DFT results

We ran rev-vdW-DF2 on the step in which adsorbed CH₂CC and adsorbed O react to give adsorbed CHCC and adsorbed OH on Ru(101̄1) (remark: not checked against measurements) and found that its reaction energy for separately adsorbed reactants and products is 0.36 eV.
We ran r²SCAN+rVV10 on the reaction B-O + H2O → B-OH + H-O of one molecule with one B-O bond in borophosphosilicate glass (Si₂₈B₆P₄O₇₅, B:P:Si = 3:2:14) (at one 1.37 Å bond picked for a low transition state, with the attacked B bonded to 3 O, and the leaving O to 1 B and 1 Si at an angle of 123° to the bond) (remark: this method missed its lab check on reaction energies; the glass is a bond-switching model; other bonds change too) and found that its energy of the product minus that of the free molecule plus the empty glass is -0.41 eV.
When the reaction AlCl2* → AlCl* + Cl* on Mo(110) is calculated with rev-vdW-DF2 (remark: this method puts whole depositions too far uphill), the reaction energy for separately adsorbed reactants and products is -0.66 eV.
When the H-transfer step from adsorbed CHCHCCHO to the Cu(111) surface, CHCHCCHO* → CHCHCCO* + H* is calculated with RPBE//rev-vdW-DF2 (remark: not checked against measurements), the reaction energy for separately adsorbed reactants and products is 0.22 eV.
When the reaction SiF4* → SiF3* + F* on Si-terminated tetragonal MoSi2(112) precovered with 14.5 F per nm² (1.24 nm² cell) is calculated with r²SCAN+rVV10//rev-vdW-DF2 (remark: not checked against measurements; the surface itself rearranges; the layer rearranges into a lower form than its reference; the layer rearranges into a higher form than its reference, and a lower one may exist; an adsorbed state may be short-lived; the layer has a lower arrangement that the search missed; may include a further rebuilding of the surface), the reaction energy for separately adsorbed reactants and products is 0.80 eV.
When the decomposition CHOH* → HCO* + H* over Ni-terminated δ-Ni₂Si(100), indexed with b < a < c is calculated with optB88-vdW//rev-vdW-DF2 (remark: not checked against measurements), the reaction energy for separately adsorbed reactants and products is -0.41 eV.
We ran optB88-vdW//rev-vdW-DF2 on the reaction Ni(CH2CHCH2)(Cp)* → Ni(CH2CHCH)(Cp)* + H* on Ni(111) (remark: this method puts whole depositions too far uphill) and found that its reaction energy for separately adsorbed reactants and products is -1.55 eV.
We ran HSE06-D3(BJ)//r²SCAN+rVV10 on the reaction Ga(CH3)3(g) → Ga(CH3)2* + CH3* (dissociative adsorption) at neighbouring atoms of two dimers in one row (bare Ge and bare Ge) on 2×1-reconstructed Si(001), otherwise H-terminated (2.36 nm² cell) (remark: not checked against measurements) and found that its reaction energy ΔE, separated reactants → product is -2.66 eV.
When COH* → OH* + C* on W(110) is calculated with r²SCAN+rVV10//rev-vdW-DF2 (remark: not checked against measurements), the reaction energy for separately adsorbed reactants and products is -1.48 eV.
When the reaction [CH3S]* + MoCl5 → Cl* + [CH3S]MoCl4 at a full inhibitor layer of methanethiol (bound by MeSH → CH3S* + ½ H2; 6.2 per nm²) on TiN(100) (clean surface) (1.78 nm² cell) is calculated with rev-vdW-DF2//r²SCAN+rVV10 (remark: not checked against measurements; other bonds change too), the overall energy change of reaction from isolated reactants to isolated products is -0.31 eV.
We ran rev-vdW-DF2//r²SCAN+rVV10 on the reaction O-H* + MoCp2H2 → O-MoH2(C5H5)* + CpH (MoCp2H2 = bis(cyclopentadienyl)dihydridomolybdenum) on amorphous TiO₂ with 4.1 OH/nm² (1.46 nm² cell) (remark: not checked against measurements; one patch of a glass that a learned potential made) and found that its energy of the adsorbed products relative to the separated reactants is 0.13 eV, its overall energy change of reaction from isolated reactants to isolated products is 0.59 eV, its reaction energy between isolated reactants and isolated products, surface annealed is 0.38 eV and its gaseous product desorption energy is 0.46 eV.
We ran HSE06-D3(BJ)//r²SCAN+rVV10 on the reaction O-[C4H12NSi]* + WCl5 → O-WCl4* + [C4H12NSi]Cl at a full inhibitor layer of bis(dimethylamino)dimethylsilane (bound by SiMe2(NMe2)2 + H* → SiC4H12N* + C2H7N; 1.8 per nm²), less one molecule per cell, on amorphous Al2O3 with 7.2 OH per nm² (1.11 nm² cell) (remark: not checked against measurements; one patch of a glass that a learned potential made; other bonds change too; the slab has a lower form) and found that its energy of the adsorbed products relative to the separated reactants is -1.47 eV and its overall energy change of reaction from isolated reactants to isolated products is -0.99 eV.